| Crystal | Case | Functional | Remark | Result |
|---|---|---|---|---|
| gaseous i-C3F7OCH3 | name: heptafluoroisopropyl methyl ether | binary-encounter-Bethe (BEB) theory on G0W0 levels//ωB97X-D3(BJ) | not checked against measurements | total electron-impact ionization cross section at 15 eV 0.259 Å²; total electron-impact ionization cross section at 20 eV 2.09 Å²; total electron-impact ionization cross section at 30 eV 7.05 Å²; total electron-impact ionization cross section at 50 eV 12.8 Å²; total electron-impact ionization cross section at 70 eV 15.3 Å²; total electron-impact ionization cross section at 100 eV 16.5 Å² |
| gaseous HfF4(NCMe) | name: (acetonitrile)tetrafluorohafnium | binary-encounter-Bethe (BEB) theory on Hartree-Fock orbitals with an ωB97M-V threshold | not checked against measurements; its ionization threshold is unsure | total electron-impact ionization cross section at 15 eV 0.154 Å² |